Computed values

a-InGaZnO4 (6.9 OH/nm²), Cl atom (bonded to Ga of the surface) of reacted SiH2Cl2 (split into ClH2Si (on O) and Cl (on Ga)), surface coverage 0.86 nm⁻²; r2SCAN ΔSCF on r2SCAN+rVV10 geometries (remark: not checked against measurements; one small patch, and a learned potential made the glass; the surface is metastable, as it has a lower form; other products may be lower); ΔBE(Cl 2p3/2) vs. Cl bonded to Si in SiH2Cl2(g): -2.94 eV; initial-state part of BE(Cl 2p3/2) − BE(2p3/2 of Si-bonded Cl in SiH2Cl2 gas): -1.60 eV; final-state contribution to the Cl 2p3/2 core-level shift relative to Cl bonded to Si in gas-phase SiH2Cl2: -1.34 eV
the aqueous conversion of [Ta(C6H4O2)2(OH)(H2O)2] (pentagonal bipyramidal, singlet, ligand bound by 4 phenolic O) to [Ta(C6H4O2)2(OH)(H2O)] (octahedral, singlet, ligand bound by 4 phenolic O), balanced by liquid water; ligand, in any protonation state: catecholate; PBE0-D3(BJ)/SMD//B3LYP-D4 with no outer waters (remark: not checked against measurements); standard-state Gibbs free energy change (25 °C): -8.6 kJ/mol
amorphous InGaZnO_x (In/Ga/Zn molar ratio 1/1/2), O atom (bonded to 3 In; 3.86 Å from the defect) at interstitial H (charge +1; as a hydroxyl; nearest metals Zn at 2.3 Å, In at 2.5 Å, Zn at 2.6 Å, In at 2.7 Å and Zn at 3.2 Å); HSE06 on r2SCAN geometries (remark: such values missed their lab check; a learned potential made the glass); C_Q(¹⁷O): 5.67 MHz
cubic gallium(III) arsenide, V_Ga center, lowest-energy configuration for each charge state; HSE06; relaxation volume in charge state -3 with the Fermi level at the valence band maximum: -13.5 Å3; trace of the relaxation volume tensor for q = -3, EF at the CBM: -69.8 Å3; strain derivative of the defect formation energy, dE_f/dε, for biaxial tension in the (001) plane, q = -3, EF at the VBM: 70 meV/%; rate of change of formation energy with axial tensile strain, stress applied along [110] only, charge -3, electron chemical potential at the valence band maximum: 34 meV/%
rupture of the Si–O bond of the HSQ model compound SiH(OH)2–OSiH3 by the combined action of HF and H3O⁺ in aqueous media, reactants plus 3 explicit H2O, preformed etchant complex conc. 1 M, associative mechanism; ωB97M-V/C-PCM//B3LYP-D4 (remark: this method missed its lab check; in ωB97M-V/SMD it lies below a neighboring minimum, so is no barrier from that side); G(TS3, Si-O breaking) − ΣG(isolated reactants) at 25 °C: 36.0 kJ/mol
gaseous SiI4⁻, doublet, anion of: silicon tetraiodide; ωB97X-D3(BJ); shortest Si–I bond length (central atom to ligand): 2.491 Å; max. central atom-ligand distance d(Si-I): 2.636 Å; I-Si-I bond angle (min.): 102 degrees; maximum I–Si–I valence angle: 142 degrees
bare tetragonal W2N(001), of the β-Mo2N type, reaction H2 → H* + H* (on the surface's metal atoms), 1.46 nm² surface unit cell; r2SCAN+rVV10 (remark: this method missed its lab check on barriers; the adsorbed molecule has a nearly broken bond; the slab has a lower form); reaction barrier from the adsorbed state: 0.03 eV
HfSiO4 (space group I41/amd), vacancy of Hf, charge +2, spin 1, about C2 symmetry, nucleus: Si with 4 O at 1.57 to 1.72 Å, 3.37 Å from the atom with the most spin, mean of 2 alike; DD-PBE0 on HSE06 geometries (remark: the state is in doubt); local spin population from Voronoi analysis: 0.000 electrons
gas-phase dissociation HfMe⁻ → Hf + CH3⁻; ωB97M-V//ωB97X-D3(BJ) (remark: not checked against measurements; an atom's spin-orbit lowering may be too small; more diffuse functions might bind the anion more; the ion is at best metastable); 0 K dissociation energy: 2.90 eV
amorphous In-Ga-Zn oxide (In:Ga:Zn = 2:3:1), Ga atom (neighbours O at 1.78, 1.82 and 1.91 Å; nearest metal In at 3.09 Å; 1.77 Å from the defect) at an O vacancy (charge +1; the missing O was bonded to 2 In and 1 Ga; nearest metals In at 1.7 Å, Ga at 1.8 Å, In at 2.5 Å, Ga at 2.9 Å and Zn at 3.0 Å); HSE06 on r2SCAN geometries (remark: not checked against measurements; a learned potential made the glass; this method's Ga and In couplings were 30 to 70% too small in two measured radicals; the isotropic part lacks core polarization; this form is never the stable one in HSE06); A_iso(⁶⁹Ga): 685 MHz; smallest-magnitude principal value of the ⁶⁹Ga hyperfine tensor: 633 MHz; ⁶⁹Ga hyperfine principal value (intermediate in magnitude): 637 MHz; ⁶⁹Ga hyperfine coupling Azz (largest-magnitude principal value): 785 MHz
Si0.5Ge0.5(100)-(2×1), with one H on each dimer atom, etch step (*Ge)(*Si)SiF2 + HF(g) + H2O(g) → (*Si)SiF3 + *GeH + H2O(g) (HF breaking the Si-Ge back bond, with H2O as the proton's relay; once the site has reacted with 1 HF), at a site where one Si atom starts bonded to F at 1.60, F at 1.60, Si at 2.35, Ge at 2.38 Å, 1.22 nm² cell; r2SCAN+rVV10 (remark: one random arrangement of the alloy); zero-point correction to the activation barrier from the adsorbed state: -0.05 eV; ΔZPE of the transition state relative to the separated reactants: 0.11 eV; ZPE correction to ΔE_coads of both molecules before reaction: 0.17 eV; zero-point energy correction to the reaction energy, from separated reactants to separated products: 0.03 eV
diethylzinc on clean Pd(111), coverage 0.95 per nm², reacted: split into ZnC2H5 (on Pd) and C2H5 (on Pd), 1 Zn-C bond opened; rev-vdW-DF2; shortest Zn(adsorbate)-Pd(surface) bond length: 2.51 Å
fluorite-type cobalt disilicide (space group Fm-3m), interstitial He diffusion, path: the lowest for long-range travel; PBEsol (remark: not checked against measurements); migration barrier at a hydrostatic volumetric strain of -1.5%: 3.302 eV; migration barrier at a hydrostatic volumetric strain of +1.5%: 3.035 eV; migration energy at -2% biaxial strain in the (001) plane for the most favorable orientation: 3.264 eV; lowest migration barrier over all orientations with uniaxial stress along [100] giving +1% strain: 3.138 eV
polar orthorhombic (Pca21) ZrO2, (001) film at +2% biaxial strain, single domain, axis 1 the long one and 3 along the polarization as counted from fluorite; r2SCAN (remark: not checked against measurements); elastic constant C11: 218 GPa; elastic constant C22: 359 GPa; elastic constant C33: 349 GPa; elastic constant C23: 107 GPa; elastic constant C13: 59 GPa; elastic constant C12: 60 GPa
CCHCH2CCCHCHC adsorbed on Ir(111); rev-vdW-DF2; shortest adsorbate-to-substrate C–Ir bond distance: 1.94 Å; longest intra-adsorbate C-C bond length: 1.51 Å
elementary step MoO2(NH3)Br* → MoO2(NH3)* + Br* on β-Mo2N(001) (Mo/N termination); harmonic transition-state theory on optB88-vdW//rev-vdW-DF2 (remark: the same calculation in rev-vdW-DF2 missed its lab check on barriers; the barrier may be too low, as DFT didn't follow the whole path); 200 °C forward rate constant, log10(k/s⁻¹): 9.3; 300 °C forward rate constant, log10(k/s⁻¹): 9.8; 400 °C forward rate constant, log10(k/s⁻¹): 10.2; log10 of the reverse rate constant in s⁻¹ at 300 °C, per site at unit coverages: 4.6